First-principles data

With HSE06+D3(BJ), we obtain for a sheet of monoclinic Al3B5N5P3 (Cm) (1 layer) an electron band mass of 0.60 m_e.

With PBEsol, we obtain for monoclinic SrAgBiSe3 (P2_1/m) an electron band mass of 0.24 m_e.

With LDA, we obtain for monoclinic InSc3O6 (Cm) an electron band mass of 0.64 m_e.

With r2SCAN, we obtain for cubic In6AlGaPtO8 (F-43m) an electron band mass of 0.16 m_e.

With PBEsol, we obtain for cubic K2MnH6 (Fm-3m) an electron band mass of 2.77 m_e.

Calculations on tetragonal Y2Ni2O5 (P4_2/m) with TM yield an electron band mass of 2.11 m_e.

Calculations on rhombohedral Ca2HgI4 (R-3m) with LDA yield an electron band mass of 0.83 m_e.

With PBEsol, we obtain for Na2AgCl3 (Immm) an electron band mass of 0.37 m_e.

Calculations on monoclinic SrW2S6 (C2/m) with r2SCAN yield an electron band mass of 0.59 m_e.

Calculations on CsRbOsO4 (I-4) with PBEsol yield an electron band mass of 3.00 m_e.

Calculations on BeCdSSe (P3m1) with mTASK yield an electron band mass of 0.25 m_e.

Calculations on monoclinic Sc4Ga2Ge3O15 (Cc) with r2SCAN+rVV10 yield an electron band mass of 0.46 m_e.

With BEEF-vdW, we obtain for MgCu2SiS2Se2 (Fmm2) an electron band mass of 0.20 m_e.

With r2SCAN+rVV10, we obtain for trigonal Li2PtBr6 (P-31m) an electron band mass of 2.14 m_e.

Calculations on tetragonal Cs2HfBrCl4I (I4mm) with vdW-DF-cx (remark: doubtful) yield an electron band mass of 1.63 m_e.

Calculations on trigonal BaMg2N2O8 (P-3) with LDA yield an electron band mass of 0.59 m_e.